Calculated properties

crystal  system  method  remark  result
tin cluster (n = 4) on a bare TaN(100) substrate in the distorted cubic phase  lowest form found, unreacted with the surface  PBEsol  the same calculation in r2SCAN+rVV10 missed its lab check; the program warned about an electronic state; a soft, vacancy-free slab, unlike the real crystal  E_b = (E_slab + n E_atom − E_cluster/slab)/n 3.63 eV
Sb cluster with 3 atoms on a free-standing MoS₂ single layer containing V_S at one in 16 top S sites  lowest form found, unreacted with the surface  rev-vdW-DF2  the same calculation in r2SCAN+rVV10 missed its lab check; a cluster changed between flat and heaped in this method; the flat form isn't level  E_b = (E_slab + n E_atom − E_cluster/slab)/n 2.57 eV
cluster of 3 Co atoms on the bare monoclinic HfO₂(-111) surface  lowest form found, unreacted with the surface  r²SCAN+rVV10  this method missed its lab check  E_b = (E_slab + n E_atom − E_cluster/slab)/n 2.98 eV
a 2-atom Nb cluster on monolayer h-BN  lowest form found, unreacted with the surface  rev-vdW-DF2  the same calculation in r2SCAN+rVV10 missed its lab check; the program warned about an electronic state  E_b = (E_slab + n E_atom − E_cluster/slab)/n 3.22 eV
Pt_2 cluster on a 1T-HfS₂ monolayer  lowest form found, including any reaction with the surface  PBEsol  the same calculation in r2SCAN+rVV10 missed its lab check; it reacts with the surface, and a lower structure may well be missing; the program warned about an electronic state  E_b = (E_slab + n E_atom − E_cluster/slab)/n 5.40 eV
Pt6 cluster adsorbed on monolayer WS₂  lowest form found, unreacted with the surface  rev-vdW-DF2  the same calculation in r2SCAN+rVV10 missed its lab check; the program warned about an electronic state  E_b = (E_slab + n E_atom − E_cluster/slab)/n 4.04 eV
cluster of 3 Pt atoms on adsorbate-free Ge(100) in the p(2×2) buckled-dimer reconstruction  lowest form found, including any reaction with the surface  rev-vdW-DF2  the same calculation in r2SCAN+rVV10 missed its lab check; an atom lies within the surface; it reacts with the surface, and a lower structure may well be missing; the program warned about an electronic state  E_b = (E_slab + n E_atom − E_cluster/slab)/n 5.87 eV
cluster of 4 Sn atoms on Cu(111)  lowest form found, unreacted with the surface  PBEsol  the same calculation in r2SCAN+rVV10 missed its lab check; a larger cell may hold a lower, longer shape; the program warned about an electronic state  E_b = (E_slab + n E_atom − E_cluster/slab)/n 4.08 eV
cluster of 4 Pt atoms on Mo(110)  lowest form found, unreacted with the surface  PBEsol  the same calculation in r2SCAN+rVV10 missed its lab check; the program warned about an electronic state  E_b = (E_slab + n E_atom − E_cluster/slab)/n 7.08 eV
Au_6 on fully CH₃-terminated Si(111) (one CH₃ on each top Si atom)  lowest form found, unreacted with the surface  HSE06+D3(BJ)//r²SCAN+rVV10  the same calculation in r2SCAN+rVV10 missed its lab check  E_b = (E_slab + n E_atom − E_cluster/slab)/n 2.05 eV; splitting energy into 4-atom + 2-atom adsorbed clusters 2.46 eV
3-atom Pt cluster on the unpassivated (001) surface of β-Mo₂N-type tetragonal W₂N  lowest form found, unreacted with the surface  PBEsol  the same calculation in r2SCAN+rVV10 missed its lab check; a much lower form may have been missed; rests on an intact structure that is metastable against reacting with the surface; the program warned about an electronic state; the surface is metastable, as it has a lower form; the flat form isn't level  E_b = (E_slab + n E_atom − E_cluster/slab)/n 6.56 eV
cluster of 2 Sn atoms on W(110)  lowest form found, unreacted with the surface  PBEsol  the same calculation in r2SCAN+rVV10 missed its lab check; the program warned about an electronic state  E_b = (E_slab + n E_atom − E_cluster/slab)/n 4.86 eV
Ni_4 cluster on the clean AlN(10-10) surface  lowest form found, unreacted with the surface  rev-vdW-DF2  the same calculation in r2SCAN+rVV10 missed its lab check; the program warned about an electronic state  E_b = (E_slab + n E_atom − E_cluster/slab)/n 3.71 eV
Mo_2 cluster on a 1T-PtSe₂ monolayer  lowest form found, unreacted with the surface  HSE06+D3(BJ)//r²SCAN+rVV10  the same calculation in r2SCAN+rVV10 missed its lab check; rests on an intact structure that is metastable against reacting with the surface  E_b = (E_slab + n E_atom − E_cluster/slab)/n 2.43 eV
a 6-atom Pt cluster on bare ZrN(100)  lowest form found, unreacted with the surface  PBEsol  the same calculation in r2SCAN+rVV10 missed its lab check; a larger cell may hold a lower, longer shape; the program warned about an electronic state  E_b = (E_slab + n E_atom − E_cluster/slab)/n 5.79 eV
a 6-atom Mn cluster on α-cristobalite SiO2(101) with 4.9 single silanols per nm²  lowest form found, unreacted with the surface  HSE06+D3(BJ)//r²SCAN+rVV10  the same calculation in r2SCAN+rVV10 missed its lab check; may include a change of the surface itself; a much lower form may have been missed; rests on an intact structure that is metastable against reacting with the surface; its magnetic state differs between methods  E_b = (E_slab + n E_atom − E_cluster/slab)/n 1.05 eV; splitting energy into 4-atom + 2-atom adsorbed clusters 1.59 eV
Sn5 cluster adsorbed on monolayer WSe₂  lowest form found, unreacted with the surface  rev-vdW-DF2  the same calculation in r2SCAN+rVV10 missed its lab check; the program warned about an electronic state  E_b = (E_slab + n E_atom − E_cluster/slab)/n 2.63 eV
Nb_6 cluster on the clean TiN(100) surface  lowest form found, unreacted with the surface  PBEsol  the same calculation in r2SCAN+rVV10 missed its lab check; a larger cell may hold a lower, longer shape; the program warned about an electronic state  E_b = (E_slab + n E_atom − E_cluster/slab)/n 6.35 eV
Pt_2 on α-Al₂O₃(0001) with 15.3 μ-OH per nm² (hydroxylated surface)  lowest form found, unreacted with the surface  PBEsol  the same calculation in r2SCAN+rVV10 missed its lab check; the program warned about an electronic state  E_b = (E_slab + n E_atom − E_cluster/slab)/n 3.06 eV